r2SCAN+rVV10 run on CsLi2BiBr6 [No. 148], (11-20) facet, 6.9 Å thick film finished: calculated band-gap energy = 3.30 eV
DFT-PBEsol run on NiCu5Al4 [No. 8], neutral Al vacancy defect (next to 2 Al, 8 Cu and 1 Ni), 30-atom supercell, referenced to the pure elements finished: E_f = 2.28 eV
DFT-HSE06 run on CsCl-type IrAl, Bi-for-Al substitution, 1 in every 16 substituted finished: DOS near E_F (about ±0.4 eV) = 0.388 states/eV per atom
DFT-HSE06 run on Mg2IrCuO6 [R3], neutral Mg vacancy (site 1 of 2), 40-atom cell, from the pure elements (remark: doubtful: it includes the strain energy of another functional's geometry) finished: E_f = 7.13 eV
WC run on Mg5Rh6Cu [No. 71], (001) facet, 19.4 Å thick film finished: DOS near E_F (about ±0.2 eV) = 1.005 states/eV per atom
DFT-PBEsol run on potassium hexahydridosilicate [No. 225], neutral F interstitial defect, supercell of 36 atoms finished: total magnetization of the cell = 0.926 μ_B, largest atomic spin magnetic moment = 0.100 μ_B
DFT-PBEsol run on YWN3 [No. 26], (010) facet, 5.9 Å thick film finished: ionization energy = 5.29 eV
WC run on MgY2Te4 [No. 141], Ag-for-Mg substitution, 1 in every 4 substituted (remark: doubtful: it includes the strain energy of another functional's geometry) finished: substitution energy = 2.16 eV
DFT-r2SCAN run on PtCd3Ag [Cm] finished: volume = 18.4 Å³/atom
PBEsol+DMFT run on LaMn2GeSi [I4mm], Re substituting for Mn, 1 in 10 finished: highest long-lived on-site d-electron moment in the paramagnetic (PM) phase = 3.330 μ_B, largest unscreened (instantaneous) d-shell local moment = 3.535 μ_B
DFT-r2SCAN run on PtSe [P42/m], (101) surface, 9.6 Å film finished: surface formation energy = 0.91 J m⁻²
DFT-HSE06 run on Au3In3Sb [No. 148], (11-20) facet, 8.3 Å thick film (remark: doubtful: it includes the strain energy of another functional's geometry) finished: surface formation energy = 0.26 J m⁻²
HSEsol run on Ta2Ge [No. 62], (100) facet, 6.8 Å thick film finished: electron work function = 3.46 eV
DFT-HSE06 run on Ti3Rh2Pt2 [No. 12], Zn-for-Pt substitution, 1 in every 8 substituted finished: DOS near E_F (about ±0.4 eV) = 0.449 states/eV per atom
DFT-HSE06 run on La4Al3GaO12 [No. 2] finished: volume = 11.1 Å³/atom
MS-PBEl run on In7As4Sb3 [No. 146], P-for-As substitution (site 2 of 2), 1 in every 8 substituted (remark: doubtful: it includes the strain energy of another functional's geometry) finished: substitution energy = 0.13 eV